First-principles data

crystal  symmetry  system  theory  remark  substitution energy E$_{sub}$ [eV]
Cd3ZnSe4  P-43m  In substituting for Zn, 1 in 4  hybrid DFT (HSE06)  doubtful: it includes the strain energy of another functional's geometry  1.30
Hf$_3$Ge$_2$  P4/mbm, No. 127  Na replacing Hf (4-fold site), site fraction 1/18  DFT (r2SCAN)  -  2.21
Ti$_3$Sn  Pm$\bar{3}$m, No. 221  As replacing Sn, site fraction 1/8  hybrid DFT (HSE06)  -  -0.77
Nb4Mo3Rh  Pmmm  W substituting for Nb (next to 4 Mo and 4 Rh), 1 in 16  rev-vdW-DF2  doubtful: it includes the strain energy of another functional's geometry  0.67
β′-Mg$_9$Si$_5$  -  Pb replacing Si (site 3 of 3), site fraction 1/10  optB88-vdW  doubtful: it includes the strain energy of another functional's geometry  0.42
BaHf$_3$N$_4$  P6$_3$/mmc, No. 194  Zr replacing Hf (site 2 of 2), site fraction 1/18  DFT-PBEsol  -  0.01
Pd$_4$Zn$_2$GaSn  P4/mmm, No. 123  Al replacing Zn (14-fold site), site fraction 1/8  r2SCAN+rVV10  doubtful: it includes the strain energy of another functional's geometry  -0.38
Mn$_2$IrCo$_2$NiGa$_2$  P$\bar{4}$m2, No. 115  Cu replacing Co (site 1 of 2), site fraction 1/8  DFT-PBEsol  -  0.45
C11b Cr$_2$Al  -  vanadium replacing Cr, site fraction 1/18  hybrid DFT (HSE06)  -  -1.23
GaAl$_2$N$_3$  C2/m, No. 12  O replacing N (site 1 of 4), site fraction 1/18  r2SCAN+D3(BJ)-ATM  doubtful: it includes the strain energy of another functional's geometry  -0.21
CaAgRhH$_6$  F$\bar{4}$3m, No. 216  In replacing Ca, site fraction 1/8  r2SCAN+rVV10  -  4.60
SrAl$_4$O$_7$  C2/c, No. 15  Ag replacing Sr, site fraction 1/4  r2SCAN+D3(BJ)-ATM  -  8.16
ZrAgZn$_2$  P4/mmm, No. 123  Al replacing Zn, site fraction 1/16  DFT-PBEsol  -  -0.34
YAP (YAlO$_3$)  -  C replacing O (5-fold site), site fraction 1/24  r2SCAN+D3(BJ)-ATM  doubtful: it includes the strain energy of another functional's geometry  9.43
trirutile ZnTa$_2$O$_6$  -  Ge replacing Zn, site fraction 1/4  DFT (r2SCAN)  -  2.23
L21 FeCo$_2$Ge  -  Zn replacing Fe, site fraction 1/8  DFT-PBEsol  -  -0.25
KTlS$_3$  Cc, No. 9  N replacing S (next to 2 S), site fraction 1/18  vdW-DF2  doubtful: it includes the strain energy of another functional's geometry  2.06
wolframite-type ScNbO$_4$  P2/c, No. 13  Zn replacing Sc, site fraction 1/8  hybrid DFT (HSE06)  doubtful: it includes the strain energy of another functional's geometry  8.88
Cs$_2$KNiF$_6$  Fm$\bar{3}$m, No. 225  Ba replacing Cs, site fraction 1/8  AM05  doubtful: it includes the strain energy of another functional's geometry  -3.69
Y$_5$Co$_2$Si  Fmmm, No. 69  Hf replacing Y (5-fold site), site fraction 1/20  optB88-vdW  doubtful: it includes the strain energy of another functional's geometry  0.15
orthorhombic AgCNS  -  Bi replacing S, site fraction 1/8  hybrid DFT (HSE06)  -  2.21
Sb$_4$Te$_3$  R$\bar{3}$m, No. 166  Ni replacing Sb (3-fold site), site fraction 1/16  hybrid DFT (HSE06)  doubtful: it includes the strain energy of another functional's geometry  1.45
LiNbO3-type ZnTiO$_3$  -  Sc replacing Zn, site fraction 1/8  DFT (r2SCAN)  -  -4.05
Mg2AgInSe4  Cm  Cu substituting for Ag, 1 in 4  DFT (r2SCAN)  -  -0.03